First-principles data

* Ag2TiV2Te6 (C2/m): r2SCAN+rVV10 avg. Bader vol. (Ag) 20.5 Å^3, avg. Bader vol. (Ti) 11.2 Å^3, avg. Bader vol. (V) 12.2 Å^3, avg. Bader vol. (Te) 34.2 Å^3